Crystal  Case  Functional  Result
gaseous S2Cl2⁻  doublet, anion of: disulfur dichloride  ωB97X-D3(BJ)  least positive Hirshfeld charge on one Cl atom -0.62 e; most positive Hirshfeld charge on one Cl atom -0.23 e; least positive Hirshfeld charge on one S atom -0.12 e; most positive Hirshfeld charge on one S atom -0.03 e; lowest Hirshfeld spin population on one Cl atom 0.01; highest Hirshfeld spin population on one Cl atom 0.26
gaseous Si3Cl8⁺  doublet, cation of: octachlorotrisilane  ωB97X-D3(BJ)  least positive Hirshfeld charge on one Cl atom 0.01 e; most positive Hirshfeld charge on one Cl atom 0.02 e; least positive Hirshfeld charge on one Si atom 0.23 e; most positive Hirshfeld charge on one Si atom 0.32 e; lowest Hirshfeld spin population on one Cl atom 0.03; highest Hirshfeld spin population on one Cl atom 0.08